* half-monolayer (2×1) phase of O in triply coordinated sites on Mo(110), F atom (bonded to 3 Mo of the surface) of reacted HF (split into F (on Mo) and H (on Mo)), coverage 0.89 per nm²: r2SCAN+rVV10 (remark: other products may be lower) shortest F–Mo bond length to the surface 2.12 Å, max. F-Mo bond length (adsorbate-substrate) 2.29 Å, height z (z = 0 at the top heavy atom of the adsorbate-free surface) 0.3 Å